alpha-moly disilicide in I4/mmm, Ta at the Mo position (TaMo) / DFT (r2SCAN) (remark: not checked against measurements) / lowest eigenvalue of the elastic dipole tensor (positive for lattice expansion) 2.6 eV / second-largest principal component of the elastic dipole tensor (positive if the defect expands the lattice) 2.6 eV / maximum eigenvalue of the elastic dipole tensor P_ij (positive = expansive) 7.5 eV
wurtzite aluminium nitride, Si-vacancy pair (SiAl–VN), in its lowest form at each charge / hybrid DFT (HSE06) (remark: not checked against measurements) / lowest principal value of the force dipole tensor at defect charge q = 0 (positive when it dilates the crystal) -10.7 eV / intermediate principal elastic dipole component, charge 0 (sign convention: positive = expansive) -10.7 eV / maximum eigenvalue of the elastic dipole tensor P_ij for q = 0 (positive = expansive) 10.0 eV
3C-carborundum in F-43m, Ru at the Si position (RuSi), in its lowest form at each charge / DD-r2SCAN (remark: not checked against measurements) / lowest of the three principal elastic dipole components, charge +1, Fermi level pinned to the VBM (positive = lattice dilation) 5.9 eV / intermediate principal value of the elastic dipole tensor (positive = expansive) for charge state +1, Fermi level at the VBM 5.9 eV / highest elastic dipole principal value for the defect with charge +1, Fermi level at the top of the valence band (expansion positive) 7.7 eV
ZB gallium(III) arsenide, arsenic–gallium divacancy (VAs–VGa), in its lowest form at each charge / DFT (r2SCAN) / lowest of the three principal elastic dipole components, charge +1, Fermi level pinned to the VBM (positive = lattice dilation) -1.7 eV / intermediate principal value of the elastic dipole tensor (positive = expansive) for charge state +1, Fermi level at the VBM 1.1 eV / highest elastic dipole principal value for the defect with charge +1, Fermi level at the top of the valence band (expansion positive) 4.2 eV
ZrSiO4 in I41/amd, vacancy of O, in its lowest form at each charge / DD-r2SCAN (remark: the supercell may bias an open shell's anisotropy; not checked against measurements) / lowest of the three principal elastic dipole components, charge -1, Fermi level pinned to the VBM (positive = lattice dilation) -4.6 eV / intermediate principal value of the elastic dipole tensor (positive = expansive) for charge state -1, Fermi level at the VBM 2.7 eV / highest elastic dipole principal value for the defect with charge -1, Fermi level at the top of the valence band (expansion positive) 3.8 eV
indium gallium zinc oxide in P2/m, Y at the Ga position (YGa), with its cations ordered, in its lowest form at each charge / DFT (r2SCAN) (remark: not checked against measurements) / lowest principal value of the force dipole tensor at defect charge q = 0 (positive when it dilates the crystal) 11.8 eV / intermediate principal elastic dipole component, charge 0 (sign convention: positive = expansive) 14.5 eV / maximum eigenvalue of the elastic dipole tensor P_ij for q = 0 (positive = expansive) 16.2 eV
cubic indium sesquioxide, F interstitial (F_{i}), in its lowest form at each charge / hybrid DFT (HSE06) (remark: the supercell may bias an open shell's anisotropy; not checked against measurements) / lowest principal value of the force dipole tensor at defect charge q = 0 (positive when it dilates the crystal) 4.8 eV / intermediate principal elastic dipole component, charge 0 (sign convention: positive = expansive) 9.3 eV / maximum eigenvalue of the elastic dipole tensor P_ij for q = 0 (positive = expansive) 12.6 eV
diamond cubic elemental silicon, Al-C pair (Al_{Si}–C_{i}), in its lowest form at each charge / DFT (r2SCAN) / lowest principal value of the force dipole tensor at defect charge q = 0 (positive when it dilates the crystal) -4.0 eV / intermediate principal elastic dipole component, charge 0 (sign convention: positive = expansive) 9.6 eV / maximum eigenvalue of the elastic dipole tensor P_ij for q = 0 (positive = expansive) 15.4 eV
hafnium zirconate in Pc, oxygen divacancy (VO–VO), an ordered alloy, in its lowest form at each charge / DD-r2SCAN (remark: the pair may not be bound; not checked against measurements) / lowest of the three principal elastic dipole components, charge +4, Fermi level pinned to the VBM (positive = lattice dilation) -6.7 eV / intermediate principal value of the elastic dipole tensor (positive = expansive) for charge state +4, Fermi level at the VBM -1.6 eV / highest elastic dipole principal value for the defect with charge +4, Fermi level at the top of the valence band (expansion positive) 5.8 eV
cubic Sc2O3 in Ia-3, vacancy of Sc next to interstitial H, in its lowest form at each charge / hybrid DFT (HSE06) (remark: the pair may not be bound; not checked against measurements) / lowest of the three principal elastic dipole components, charge -4, Fermi level pinned to the VBM (positive = lattice dilation) 16.7 eV / intermediate principal value of the elastic dipole tensor (positive = expansive) for charge state -4, Fermi level at the VBM 16.7 eV / highest elastic dipole principal value for the defect with charge -4, Fermi level at the top of the valence band (expansion positive) 23.3 eV
diamond (carbon), Au substitutional (AuC), in its lowest form at each charge / hybrid DFT (HSE06) (remark: the spin is unsure) / lowest of the three principal elastic dipole components, charge -1, Fermi level pinned to the VBM (positive = lattice dilation) 41.6 eV / intermediate principal value of the elastic dipole tensor (positive = expansive) for charge state -1, Fermi level at the VBM 41.6 eV / highest elastic dipole principal value for the defect with charge -1, Fermi level at the top of the valence band (expansion positive) 56.3 eV
alpha-gallium(III) nitride, Pb at the Ga position (PbGa), in its lowest form at each charge / DFT (r2SCAN) (remark: not checked against measurements) / lowest principal value of the force dipole tensor at defect charge q = 0 (positive when it dilates the crystal) 16.7 eV / intermediate principal elastic dipole component, charge 0 (sign convention: positive = expansive) 16.7 eV / maximum eigenvalue of the elastic dipole tensor P_ij for q = 0 (positive = expansive) 18.2 eV
HfSiO4 in I41/amd, N on O's site, in its lowest form at each charge / DD-r2SCAN (remark: the supercell may bias an open shell's anisotropy; not checked against measurements) / lowest principal value of the force dipole tensor at defect charge q = 0 (positive when it dilates the crystal) 1.4 eV / intermediate principal elastic dipole component, charge 0 (sign convention: positive = expansive) 3.8 eV / maximum eigenvalue of the elastic dipole tensor P_ij for q = 0 (positive = expansive) 7.3 eV
α-Al2O3 in R-3c, F on O's site next to F on O's site, in its lowest form at each charge / hybrid DFT (HSE06) (remark: the pair may not be bound; not checked against measurements) / lowest of the three principal elastic dipole components, charge +2, Fermi level pinned to the VBM (positive = lattice dilation) -0.6 eV / intermediate principal value of the elastic dipole tensor (positive = expansive) for charge state +2, Fermi level at the VBM 2.3 eV / highest elastic dipole principal value for the defect with charge +2, Fermi level at the top of the valence band (expansion positive) 17.8 eV
wurtzite ZnO in P63mc, Na on Zn's site next to a vacancy of O, in its lowest form at each charge / hybrid DFT (HSE06) (remark: not checked against measurements) / lowest of the three principal elastic dipole components, charge -1, Fermi level pinned to the VBM (positive = lattice dilation) -3.8 eV / intermediate principal value of the elastic dipole tensor (positive = expansive) for charge state -1, Fermi level at the VBM -3.5 eV / highest elastic dipole principal value for the defect with charge -1, Fermi level at the top of the valence band (expansion positive) -0.5 eV
o-hafnium dioxide in Pca21, Mg-H pair (Mg_{Hf}–H_{i}), in its lowest form at each charge / DFT (r2SCAN) (remark: not checked against measurements) / lowest of the three principal elastic dipole components, charge -1, Fermi level pinned to the VBM (positive = lattice dilation) 0.2 eV / intermediate principal value of the elastic dipole tensor (positive = expansive) for charge state -1, Fermi level at the VBM 2.7 eV / highest elastic dipole principal value for the defect with charge -1, Fermi level at the top of the valence band (expansion positive) 5.3 eV
β-trisilicon tetranitride, O-P pair (ON–PSi), in its lowest form at each charge / DD-r2SCAN (remark: the pair may not be bound; not checked against measurements) / lowest of the three principal elastic dipole components, charge +2, Fermi level pinned to the VBM (positive = lattice dilation) -7.4 eV / intermediate principal value of the elastic dipole tensor (positive = expansive) for charge state +2, Fermi level at the VBM -5.3 eV / highest elastic dipole principal value for the defect with charge +2, Fermi level at the top of the valence band (expansion positive) -3.3 eV
hexagonal lanthanum(III) oxide in P-3m1, Al-H pair (Al_{La}–H_{i}), in its lowest form at each charge / hybrid DFT (HSE06) (remark: not checked against measurements) / lowest of the three principal elastic dipole components, charge +1, Fermi level pinned to the VBM (positive = lattice dilation) -9.2 eV / intermediate principal value of the elastic dipole tensor (positive = expansive) for charge state +1, Fermi level at the VBM -6.6 eV / highest elastic dipole principal value for the defect with charge +1, Fermi level at the top of the valence band (expansion positive) 4.3 eV
rutile germanium oxide in P42/mnm, Al at the Ge position (AlGe), in its lowest form at each charge / HSEsol (remark: not checked against measurements) / lowest of the three principal elastic dipole components, charge -1, Fermi level pinned to the VBM (positive = lattice dilation) -1.9 eV / intermediate principal value of the elastic dipole tensor (positive = expansive) for charge state -1, Fermi level at the VBM -0.8 eV / highest elastic dipole principal value for the defect with charge -1, Fermi level at the top of the valence band (expansion positive) 2.3 eV
CuAu-I ordered InGaAs2, In vacancy (VIn), an ordered alloy, in its lowest form at each charge / HSEsol (remark: not checked against measurements) / lowest of the three principal elastic dipole components, charge -2, Fermi level pinned to the VBM (positive = lattice dilation) -19.9 eV / intermediate principal value of the elastic dipole tensor (positive = expansive) for charge state -2, Fermi level at the VBM -11.3 eV / highest elastic dipole principal value for the defect with charge -2, Fermi level at the top of the valence band (expansion positive) -4.8 eV
monoclinic gallia, C-Si pair (CO–SiGa), in its lowest form at each charge / hybrid DFT (HSE06) (remark: the supercell may bias an open shell's anisotropy; not checked against measurements) / lowest principal value of the force dipole tensor at defect charge q = 0 (positive when it dilates the crystal) -4.7 eV / intermediate principal elastic dipole component, charge 0 (sign convention: positive = expansive) 0.3 eV / maximum eigenvalue of the elastic dipole tensor P_ij for q = 0 (positive = expansive) 3.7 eV
α-quartz silicon dioxide in P3221, Pd at the Si position (PdSi), in its lowest form at each charge / DFT (r2SCAN) (remark: the spin is unsure; the supercell may bias an open shell's anisotropy; not checked against measurements) / lowest principal value of the force dipole tensor at defect charge q = 0 (positive when it dilates the crystal) -4.6 eV / intermediate principal elastic dipole component, charge 0 (sign convention: positive = expansive) 2.8 eV / maximum eigenvalue of the elastic dipole tensor P_ij for q = 0 (positive = expansive) 7.0 eV
cubic yttrium(III) oxide in Ia-3, N-vacancy pair (NO–VO), in its lowest form at each charge / hybrid DFT (HSE06) (remark: not checked against measurements) / lowest of the three principal elastic dipole components, charge -1, Fermi level pinned to the VBM (positive = lattice dilation) 3.4 eV / intermediate principal value of the elastic dipole tensor (positive = expansive) for charge state -1, Fermi level at the VBM 4.6 eV / highest elastic dipole principal value for the defect with charge -1, Fermi level at the top of the valence band (expansion positive) 6.7 eV
hcp cobalt metal in P63/mmc, Ge substitutional (GeCo) / DFT-PBEsol (remark: the same calculation in RPBE missed its lab check) / lowest eigenvalue of the elastic dipole tensor (positive for lattice expansion) 2.6 eV / second-largest principal component of the elastic dipole tensor (positive if the defect expands the lattice) 2.6 eV / maximum eigenvalue of the elastic dipole tensor P_ij (positive = expansive) 3.1 eV